compound; symmetry; system; functional; result
In1 Ru1 Sc2; P4/mmm; -; HSE; lowest optical phonon frequency at Γ (imaginary shown as negative) 109.1 1/cm
Nb1 Si4 V4; I4/m; -; r²SCAN; DOS within ~0.2 eV of EF 0.715 states/eV per atom
In1 Rh2 Zn1; Fm-3m; -; TM; volume 14.8 Å³ per atom
Cs2 Li2 O4 Sn1; C2/m; on the lattice of Rb2Li2SnO4; r²SCAN; "nearest-neighbor distance averaged over all atoms 2.146 angstrom; average nearest-neighbor distance at the 18-coordinate Cs site 3.191 angstrom"